Calculated properties

When SiHI adsorbed on Si-terminated MnP-type RhSi(011) (axes b < a < c) is calculated with optB88-vdW//rev-vdW-DF2 (remark: the same calculation in rev-vdW-DF2 missed its lab check), the reaction energy to form it from the gases SiH4, HI and H2 is -2.02 eV.
We ran r2SCAN+rVV10//rev-vdW-DF2 on cyclo[CCH(O)CHCHCHCH] adsorbed on Mo(111) (remark: the same calculation in rev-vdW-DF2 missed its lab check) and found that its reaction energy to form it from the gases H2O, CH4 and H2 is 5.14 eV.